Simulation summary

compound; symmetry; functional; result
CdAgCl3; C2/m; DFT-r2SCAN; "Hill shear modulus 8.04 GPa; VRH-averaged elastic modulus E 22.03 GPa; Poisson's ratio (Hill) 0.370; isotropic aggregate VP 2.986 km s⁻¹; S-wave velocity of the polycrystalline material 1.355 km s⁻¹; Debye temperature from elastic constants 156.0 K"
AgAu2Ni; Cm; MACE-MPA-0 (machine-learned potential); "Hill shear modulus 32.53 GPa; VRH-averaged elastic modulus E 89.65 GPa; maximum zone-centre vibrational frequency of the computational cell 177.7 cm^-1; mixing enthalpy with respect to Pmm2 Au3Ag and Pmm2 Ni3Ag 48.88 meV atom⁻¹; Poisson's ratio (Hill) 0.378; isotropic aggregate VP 3.412 km s⁻¹"
BiFeTe; P2_1/c; PBE0; "Hill shear modulus 74.27 GPa; VRH-averaged elastic modulus E 176.1 GPa; Poisson's ratio (Hill) 0.185; isotropic aggregate VP 4.342 km s⁻¹; S-wave velocity of the polycrystalline material 2.698 km s⁻¹; Debye temperature from elastic constants 319.5 K"
Cd2Zn2STeSe2; Amm2; PET-MAD-S 1.6 (machine-learned potential); "Hill shear modulus 20.50 GPa; VRH-averaged elastic modulus E 54.36 GPa; maximum zone-centre vibrational frequency of the computational cell 264.0 cm^-1; mixing enthalpy with respect to Amm2 Cd2Zn2STe3 and Amm2 Cd2Zn2SSe3 15.23 meV atom⁻¹; Poisson's ratio (Hill) 0.326; isotropic aggregate VP 3.862 km s⁻¹"
AgHTe; P2_1/m; DFT-r2SCAN; "Hill shear modulus 11.16 GPa; VRH-averaged elastic modulus E 27.68 GPa; Poisson's ratio (Hill) 0.240; isotropic aggregate VP 2.321 km s⁻¹; S-wave velocity of the polycrystalline material 1.357 km s⁻¹; Debye temperature from elastic constants 160.9 K"
Rh2AgSi; P4/mmm; MACE-MPA-0 (machine-learned potential); "Hill shear modulus 57.57 GPa; VRH-averaged elastic modulus E 153.0 GPa; elastic stiffness coefficient c11 276.9 GPa; elastic stiffness coefficient c12 107.9 GPa; elastic stiffness coefficient c13 109.3 GPa; elastic stiffness coefficient c33 171.8 GPa"
Zn2AuMg; P4/mmm; SevenNet-0 (machine-learned potential); "Hill shear modulus 11.41 GPa; VRH-averaged elastic modulus E 32.51 GPa; elastic stiffness coefficient c11 83.23 GPa; elastic stiffness coefficient c12 67.11 GPa; elastic stiffness coefficient c13 61.01 GPa; elastic stiffness coefficient c33 104.5 GPa"
SnZnNa2Se2S2; C2; PET-OMat-S (machine-learned potential); "Hill shear modulus 9.30 GPa; VRH-averaged elastic modulus E 25.51 GPa; maximum zone-centre vibrational frequency of the computational cell 310.8 cm^-1; mixing enthalpy with respect to I-42m Na2ZnSnS4 and I-42m Na2ZnSnSe4 2.504 meV atom⁻¹; Poisson's ratio (Hill) 0.372; isotropic aggregate VP 3.656 km s⁻¹"
Ga5NP4; Imm2; GFN1-xTB (tight binding); "Hill shear modulus 39.86 GPa; VRH-averaged elastic modulus E 100.7 GPa; Poisson's ratio (Hill) 0.263; HV (empirical estimate) 6.019 GPa; isotropic aggregate VP 5.603 km s⁻¹; S-wave velocity of the polycrystalline material 3.179 km s⁻¹"
Sn2CdPbSe4; C2/m; DFT-PBEsol; "Hill shear modulus 23.64 GPa; VRH-averaged elastic modulus E 62.25 GPa; Poisson's ratio (Hill) 0.317; isotropic aggregate VP 3.551 km s⁻¹; S-wave velocity of the polycrystalline material 1.839 km s⁻¹"
SrCaSbI; R3m; PET-OMAD-S (machine-learned potential); "Hill shear modulus 14.38 GPa; VRH-averaged elastic modulus E 36.03 GPa; elastic stiffness coefficient c11 48.29 GPa; elastic stiffness coefficient c12 16.02 GPa; elastic stiffness coefficient c13 14.42 GPa; elastic stiffness coefficient c33 35.16 GPa"
CuNa2LiO2; I4/mmm; SevenNet-l3i5 (machine-learned potential); "Hill shear modulus 24.43 GPa; VRH-averaged elastic modulus E 62.04 GPa; elastic stiffness coefficient c11 67.96 GPa; elastic stiffness coefficient c12 16.82 GPa; elastic stiffness coefficient c13 16.68 GPa; elastic stiffness coefficient c33 216.7 GPa"
AlLuY2S6; R3; MACE-MPA-0+D3(BJ) (machine-learned potential); "Hill shear modulus 29.34 GPa; VRH-averaged elastic modulus E 78.55 GPa; elastic stiffness coefficient c11 127.6 GPa; elastic stiffness coefficient c12 76.82 GPa; elastic stiffness coefficient c13 58.74 GPa; elastic stiffness coefficient c33 98.76 GPa"
PbSnBa2O6; Fm-3m; SevenNet-l3i5 (machine-learned potential); "Hill shear modulus 73.40 GPa; VRH-averaged elastic modulus E 184.2 GPa; maximum zone-centre vibrational frequency of the computational cell 650.9 cm^-1; Poisson's ratio (Hill) 0.255; isotropic aggregate VP 5.491 km s⁻¹; S-wave velocity of the polycrystalline material 3.150 km s⁻¹"
KBSiS4; I-4; DFT-PBEsol; "Hill shear modulus 10.55 GPa; VRH-averaged elastic modulus E 29.23 GPa; elastic stiffness coefficient c11 81.55 GPa; elastic stiffness coefficient c12 29.39 GPa; elastic stiffness coefficient c13 29.84 GPa"
Pt4VTa3; I4/mmm; PET-OMAD-S (machine-learned potential); "Hill shear modulus 139.2 GPa; VRH-averaged elastic modulus E 355.2 GPa; maximum zone-centre vibrational frequency of the computational cell 239.5 cm^-1; mixing enthalpy with respect to P4/mmm VPt and P4/mmm TaPt 5.875 meV atom⁻¹; Poisson's ratio (Hill) 0.276; isotropic aggregate VP 4.915 km s⁻¹"
RuPdNi2; P4/mmm; PET-OMat-S (machine-learned potential); "Hill shear modulus 77.59 GPa; VRH-averaged elastic modulus E 205.7 GPa; elastic stiffness coefficient c11 272.3 GPa; elastic stiffness coefficient c12 146.4 GPa; elastic stiffness coefficient c13 173.6 GPa; elastic stiffness coefficient c33 236.5 GPa"
NaInSiF6; P312; PET-MAD-S 1.6 (machine-learned potential); "Hill shear modulus 6.92 GPa; VRH-averaged elastic modulus E 19.24 GPa; elastic stiffness coefficient c11 45.09 GPa; elastic stiffness coefficient c12 33.73 GPa; elastic stiffness coefficient c13 19.17 GPa; elastic stiffness coefficient c33 35.20 GPa"
AlHf2Si2; Immm; MACE-MPA-0 (machine-learned potential); "Hill shear modulus 86.86 GPa; VRH-averaged elastic modulus E 217.0 GPa; Poisson's ratio (Hill) 0.249; isotropic aggregate VP 5.421 km s⁻¹; S-wave velocity of the polycrystalline material 3.134 km s⁻¹; Debye temperature from elastic constants 406.6 K"
Al4NbZr; F-43m; MACE-MPA-0 (machine-learned potential); "Hill shear modulus 86.59 GPa; VRH-averaged elastic modulus E 218.3 GPa; elastic stiffness coefficient c11 266.5 GPa; elastic stiffness coefficient c12 94.54 GPa; elastic stiffness coefficient c44 87.01 GPa; Poisson's ratio (Hill) 0.260"
AuBa2; Fm-3m; SevenNet-0 (machine-learned potential); "Hill shear modulus 4.54 GPa; VRH-averaged elastic modulus E 12.39 GPa; elastic stiffness coefficient c11 31.53 GPa; elastic stiffness coefficient c12 7.17 GPa; elastic stiffness coefficient c44 2.00 GPa; Poisson's ratio (Hill) 0.365"
Pt4Mo; I4/m; MEAM (force field); "Hill shear modulus 66.59 GPa; VRH-averaged elastic modulus E 184.6 GPa; elastic stiffness coefficient c11 362.6 GPa; elastic stiffness coefficient c12 233.8 GPa; elastic stiffness coefficient c13 230.4 GPa; elastic stiffness coefficient c33 327.1 GPa"
Mg4CdZnO6; P-3m1; PET-OMat-S (machine-learned potential); "Hill shear modulus 74.04 GPa; VRH-averaged elastic modulus E 189.6 GPa; elastic stiffness coefficient c11 261.1 GPa; elastic stiffness coefficient c12 91.19 GPa; elastic stiffness coefficient c13 75.14 GPa; elastic stiffness coefficient c33 291.1 GPa"
Ni3W; I4/mmm; SevenNet-l3i5 (machine-learned potential); "Hill shear modulus 75.98 GPa; VRH-averaged elastic modulus E 207.4 GPa; elastic stiffness coefficient c11 302.9 GPa; elastic stiffness coefficient c12 252.3 GPa; elastic stiffness coefficient c13 212.4 GPa; elastic stiffness coefficient c33 336.4 GPa"
Cd2Mg2STe3; Cm; PET-OMAD-S (machine-learned potential); "Hill shear modulus 13.15 GPa; VRH-averaged elastic modulus E 35.61 GPa; Poisson's ratio (Hill) 0.354; isotropic aggregate VP 3.545 km s⁻¹; S-wave velocity of the polycrystalline material 1.687 km s⁻¹; Debye temperature from elastic constants 180.0 K"
CdCu2GeTeSSe2; Cm; PET-MAD-S 1.6 (machine-learned potential); "Hill shear modulus 22.55 GPa; VRH-averaged elastic modulus E 60.00 GPa; maximum zone-centre vibrational frequency of the computational cell 315.3 cm^-1; mixing enthalpy with respect to Fmm2 Cu2CdGeS2Se2 and Fmm2 Cu2CdGeTe2Se2 2.477 meV atom⁻¹; Poisson's ratio (Hill) 0.330; isotropic aggregate VP 4.001 km s⁻¹"
Zn3CdS3Se; R3m; SevenNet-0 (machine-learned potential); "Hill shear modulus 23.16 GPa; VRH-averaged elastic modulus E 61.76 GPa; elastic stiffness coefficient c11 97.27 GPa; elastic stiffness coefficient c12 44.79 GPa; elastic stiffness coefficient c13 40.73 GPa; elastic stiffness coefficient c33 109.8 GPa"
Al2In4PAs5; P3m1; DFT-PBEsol; "Hill shear modulus 29.90 GPa; VRH-averaged elastic modulus E 77.31 GPa; elastic stiffness coefficient c11 104.8 GPa; elastic stiffness coefficient c12 44.87 GPa; elastic stiffness coefficient c13 33.67 GPa"
ZrCdCs2O4; I-4; MACE-MPA-0 (machine-learned potential); "Hill shear modulus 8.34 GPa; VRH-averaged elastic modulus E 22.94 GPa; elastic stiffness coefficient c11 60.10 GPa; elastic stiffness coefficient c12 20.55 GPa; elastic stiffness coefficient c13 27.02 GPa; elastic stiffness coefficient c33 28.58 GPa"
Ni2CuPt6Co3; C2/m; EAM (force field); "Hill shear modulus 60.96 GPa; VRH-averaged elastic modulus E 167.3 GPa; maximum zone-centre vibrational frequency of the computational cell 251.6 cm^-1; mixing enthalpy with respect to R-3m CoPt2Cu and R-3m CoPt2Ni 1.063 meV atom⁻¹; Poisson's ratio (Hill) 0.372; isotropic aggregate VP 4.260 km s⁻¹"
InLa3Mg2; P4/mmm; SevenNet-0 (machine-learned potential); "Hill shear modulus 9.28 GPa; VRH-averaged elastic modulus E 25.84 GPa; elastic stiffness coefficient c11 45.18 GPa; elastic stiffness coefficient c12 37.98 GPa; elastic stiffness coefficient c13 37.22 GPa; elastic stiffness coefficient c33 44.77 GPa"
YLaAg; Cmcm; PET-MAD-S 1.6 (machine-learned potential); "Hill shear modulus 16.83 GPa; VRH-averaged elastic modulus E 43.98 GPa; Poisson's ratio (Hill) 0.307; isotropic aggregate VP 3.047 km s⁻¹; S-wave velocity of the polycrystalline material 1.609 km s⁻¹; Debye temperature from elastic constants 175.2 K"